Computed values

H interstitial in 2:2:1 (In:Ga:Zn) amorphous In-Ga-Zn oxide, N = 168 atoms, sample 4 by HISS (remark: a learned potential made the glass; the activation energy is too high, to judge by measurements) => percolation threshold energy for long-range hopping above the most stable site, charge state +1 1.30 eV
interstitial H in non-crystalline Sn-Zn oxide of metal ratio Sn:Zn = 1:1, N = 155 atoms, sample 4 by DD-PBE0 (remark: a learned potential made the glass; the activation energy is too high, to judge by measurements on In-Ga-Zn oxides) => percolation threshold energy for long-range hopping above the most stable site, charge state +1 1.32 eV
interstitial H in non-crystalline In-Hf oxide of metal ratio In:Hf = 5:1, N = 155 atoms, sample 5 by HSE06 (relaxed in HSE06) (remark: a learned potential made the glass; the activation energy is too high, to judge by measurements on In-Ga-Zn oxides) => percolation threshold energy for long-range hopping above the most stable site, charge state +1 1.19 eV